Calculated properties

According to HSE06 (relaxed in HSE06), self-trapped holes (a peroxide at charge +2) in amorphous InGaZnO4 of low density (5.53 g/cm³) (on atoms within a few Å of an O site at the top of the valence band, originally bonded to Ga at 1.82 Å, Zn at 2.03 Å, In at 2.05 Å) (remark: a learned potential made the glass; not checked against measurements, and a related check on crystals missed; one site in one model) has a (2+/0) level's depth below the conduction band minimum of 1.56 eV, a (2+/+) level's depth below the conduction band minimum of 0.72 eV, a (+/0) level's depth below the conduction band minimum of 2.39 eV, a (2+/0) level relative to the valence band maximum of 1.12 eV, a (2+/+) level relative to the valence band maximum of 1.95 eV and a (+/0) level relative to the valence band maximum of 0.29 eV.